1. GaNi (space group P6/mmm, No. 191): r2SCAN EFG Vzz (Ni) -3.18 ×10²¹ V/m², nickel electric field gradient (EFG) asymmetry parameter 0.73, Ni quadrupolar coupling magnitude 12.5 MHz, frequency of the uppermost Ni NQR line 6.77 MHz
2. Ir3NiY2Si4 (space group P-4m2, No. 115): r2SCAN EFG Vzz (Y) 4.89 ×10²¹ V/m², yttrium electric field gradient (EFG) asymmetry parameter 0.28, EFG Vzz (Ni) -2.85 ×10²¹ V/m², nickel electric field gradient (EFG) asymmetry parameter 0.00, Ni quadrupolar coupling magnitude 11.2 MHz, frequency of the uppermost Ni NQR line 5.58 MHz